Computed values

At the DFT (r2SCAN) level, tin-119 Mössbauer spectra of Sn$_2$Pt$_2$ScLa (space group P-3m1, #164) shows an isomer shift against CaSnO3 or SnO2 (Sn) of 1.63 mm/s, a quadrupole splitting (Sn) of -1.08 mm/s, a field gradient Vzz (Sn) of 13.0 ×10²¹ V/m² and a field gradient's asymmetry (Sn) of 0.00.

At the DFT (r2SCAN) level, tin-119 Mössbauer spectra of SnCuPd$_4$Sc$_2$ (space group R-3m, #166) shows an isomer shift against CaSnO3 or SnO2 (Sn) of 1.44 mm/s, a quadrupole splitting (Sn) of 0.04 mm/s, a field gradient Vzz (Sn) of -0.45 ×10²¹ V/m² and a field gradient's asymmetry (Sn) of 0.00.

According to r2SCAN+rVV10, tin-119 Mössbauer spectra of Sn$_4$Cs$_3$Br$_{12}$ (space group Im-3m, #229) has an isomer shift against CaSnO3 or SnO2 (Sn) of 3.62 mm/s, a quadrupole splitting (Sn) of -0.10 mm/s, a field gradient Vzz (Sn) of 1.25 ×10²¹ V/m² and a field gradient's asymmetry (Sn) of 0.00.

According to DFT (r2SCAN), tin-119 Mössbauer spectra of Sn$_2$AlLa (space group P4/mmm, #123) has an isomer shift against CaSnO3 or SnO2 (Sn) of 2.36 mm/s, a quadrupole splitting (Sn) of -1.46 mm/s, a field gradient Vzz (Sn) of 16.7 ×10²¹ V/m² and a field gradient's asymmetry (Sn) of 0.57.

At the DFT (r2SCAN) level, tin-119 Mössbauer spectra of SnZn$_5$Zr$_6$ (space group Immm, #71) shows an isomer shift against CaSnO3 or SnO2 (Sn) of 1.66 mm/s, a quadrupole splitting (Sn) of 0.91 mm/s, a field gradient Vzz (Sn) of -10.9 ×10²¹ V/m² and a field gradient's asymmetry (Sn) of 0.21.

According to DFT (r2SCAN), the 119Sn Mössbauer spectrum of inverse spinel Zn2SnO4 (space group Imma) has an isomer shift against CaSnO3 or SnO2 (Sn) of 0.26 mm/s, a quadrupole splitting (Sn) of 0.78 mm/s, a field gradient Vzz (Sn) of -8.66 ×10²¹ V/m² and a field gradient's asymmetry (Sn) of 0.76.

According to DFT (r2SCAN), the 119Sn Mössbauer spectrum of TaNb5Sn2 (space group P-4m2) has an isomer shift against CaSnO3 or SnO2 (Sn) of 1.37 mm/s, a quadrupole splitting (Sn) of -0.15 mm/s, a field gradient Vzz (Sn) of 1.77 ×10²¹ V/m² and a field gradient's asymmetry (Sn) of 0.02.

At the DFT (r2SCAN) level, the 119Sn Mössbauer spectrum of Ca3AgGa3Sn2 (space group P-62m) shows an isomer shift against CaSnO3 or SnO2 (Sn) of 2.03 mm/s, a quadrupole splitting (Sn) of 1.99 mm/s, a field gradient Vzz (Sn) of -24.0 ×10²¹ V/m² and a field gradient's asymmetry (Sn) of 0.00.

At the DFT (r2SCAN) level, tin-119 Mössbauer spectra of Sn$_3$Zr$_5$S (space group P6$_3$/mcm, #193) shows an isomer shift against CaSnO3 or SnO2 (Sn) of 1.69 mm/s, a quadrupole splitting (Sn) of -1.18 mm/s, a field gradient Vzz (Sn) of 13.2 ×10²¹ V/m² and a field gradient's asymmetry (Sn) of 0.72.

According to DFT (r2SCAN), tin-119 Mössbauer spectra of Sn$_6$AgBa$_2$ (space group P-3m1, #164) has an isomer shift against CaSnO3 or SnO2 (Sn) of 2.41 mm/s, a quadrupole splitting (Sn) of -1.06 mm/s, a field gradient Vzz (Sn) of 11.7 ×10²¹ V/m² and a field gradient's asymmetry (Sn) of 0.77.

According to r2SCAN+rVV10, the 119Sn Mössbauer spectrum of Sr3SnN (space group Pm-3m) has an isomer shift against CaSnO3 or SnO2 (Sn) of 1.94 mm/s and a quadrupole splitting (Sn) of 0.00 mm/s.

At the r2SCAN+rVV10 level, tin-119 Mössbauer spectra of SnThRb$_2$Te$_4$ (space group P2/m, #10) shows an isomer shift against CaSnO3 or SnO2 (Sn) of 3.73 mm/s, a quadrupole splitting (Sn) of -0.29 mm/s, a field gradient Vzz (Sn) of 3.48 ×10²¹ V/m² and a field gradient's asymmetry (Sn) of 0.01.